Task: estimate the HSE result for an O vacancy with added H and OH near the interface of SiO2 on the polar faces of 4H-SiC (0.7 Å into the amorphous SiO2 from interface 2, the C face, (000-1), of 4H-SiC against SiO2) (remark: one site in one model; its depth differs with its charge).
Answer: net magnetic moment (spin only) in charge state 0 0.00 μB